crystal & symmetry & theory & result \\
\hline
Ga$_2$SiO$_5$ & Pnnm & DFT-r2SCAN & electron effective mass for density of states calculations 0.37 m_e; valence-band DOS effective mass 7.30 m_e; minimum interband spacing to the next-higher band over near-edge electron states 2.32 eV; electron effective mass in the lightest direction 0.35 m_e; electron effective mass in the heaviest direction 0.40 m_e; energy separation between the CBM and the opposite-spin conduction band edge 0.00 eV \\
SnSO$_4$F$_2$ & P2$_1$/c & r2SCAN+rVV10 & electron effective mass for density of states calculations 0.73 m_e; valence-band DOS effective mass 4.71 m_e; minimum interband spacing to the next-higher band over near-edge electron states 0.53 eV; electron effective mass in the lightest direction 0.57 m_e; electron effective mass in the heaviest direction 0.91 m_e; energy separation between the CBM and the opposite-spin conduction band edge 0.00 eV \\
Sn(SO4)(SeO4) & P-3 & r2SCAN+rVV10 & electron effective mass for density of states calculations 0.70 m_e; valence-band DOS effective mass 19.33 m_e; minimum interband spacing to the next-higher band over near-edge electron states 0.50 eV; electron effective mass in the lightest direction 0.59 m_e; electron effective mass in the heaviest direction 1.24 m_e; energy separation between the CBM and the opposite-spin conduction band edge 0.00 eV \\
ZnOHCl & P6$_3$mc & r2SCAN+rVV10 & electron effective mass for density of states calculations 0.34 m_e; valence-band DOS effective mass 6.66 m_e; minimum interband spacing to the next-higher band over near-edge electron states 1.84 eV; electron effective mass in the lightest direction 0.33 m_e; electron effective mass in the heaviest direction 0.36 m_e; energy separation between the CBM and the opposite-spin conduction band edge 0.00 eV \\
SnHfPb$_2$O$_6$ & R3 & a calculation of effective masses (r2SCAN on HSE06's structure, without spin-orbit coupling) & electron effective mass for density of states calculations 0.81 m_e; valence-band DOS effective mass 3.60 m_e; average hole effective mass 1.28 m_e; minimum interband spacing to the next-higher band over near-edge electron states 1.47 eV; electron effective mass in the lightest direction 0.38 m_e; electron effective mass in the heaviest direction 0.39 m_e \\
BN & Fmm2 & r2SCAN+rVV10, without spin-orbit coupling, at 300 K & electron effective mass for density of states calculations 0.70 m_e; valence-band DOS effective mass 1.64 m_e \\
BiCa$_2$I & R$\bar{3}$m & r2SCAN+rVV10, without spin-orbit coupling, at 300 K & electron effective mass for density of states calculations 1.03 m_e; valence-band DOS effective mass 1.61 m_e \\
LaBiAl2O6 & Cmc21 & DFT-r2SCAN & electron effective mass for density of states calculations 4.53 m_e; valence-band DOS effective mass 4.04 m_e; electron effective mass in the lightest direction 0.70 m_e; electron effective mass in the heaviest direction 3.73 m_e; energy separation to the next conduction band at the CBM 0.03 eV; minimum energy spacing between the highest and second-highest valence bands near the band edge 0.00 eV \\
TlHo3(AsO4)4 & Pmmn & r2SCAN+rVV10 & electron effective mass for density of states calculations 0.56 m_e; valence-band DOS effective mass 5.72 m_e; minimum interband spacing to the next-higher band over near-edge electron states 0.16 eV; electron effective mass in the lightest direction 0.44 m_e; electron effective mass in the heaviest direction 0.72 m_e; energy separation between the CBM and the opposite-spin conduction band edge 0.00 eV \\
GaVI3 & R3c & r2SCAN+rVV10 & electron effective mass for density of states calculations 4.51 m_e; valence-band DOS effective mass 10.00 m_e; minimum interband spacing to the next-higher band over near-edge electron states 0.00 eV; electron effective mass in the lightest direction 1.92 m_e; electron effective mass in the heaviest direction 2.00 m_e; energy separation between the CBM and the opposite-spin conduction band edge 1.01 eV \\
As$_2$S$_9$ & R32 & r2SCAN+rVV10, without spin-orbit coupling, at 300 K & electron effective mass for density of states calculations 4.02 m_e; valence-band DOS effective mass 9.35 m_e \\
Ga$_3$Al$_2$O$_{10}$As & Pmn2$_1$ & r2SCAN+rVV10 & electron effective mass for density of states calculations 0.38 m_e; valence-band DOS effective mass 11.04 m_e; minimum interband spacing to the next-higher band over near-edge electron states 1.71 eV; electron effective mass in the lightest direction 0.38 m_e; electron effective mass in the heaviest direction 0.40 m_e; energy separation between the CBM and the opposite-spin conduction band edge 0.00 eV \\